Calculated properties

According to rev-vdW-DF2, the TaNBr3(a) → TaBr3(a) + N(a) step on an ε-TaN(10-11) slab terminated by N (remark: the saddle has no imaginary mode on a rigid slab; the barrier may be too low, as DFT didn't follow the whole path) has a length of the breaking Ta-N bond in the transition state of 3.47 angstrom, a net adsorbate charge at the transition state from Bader analysis of -1.30 e and a zero-point energy correction to the forward activation energy of -0.03 eV.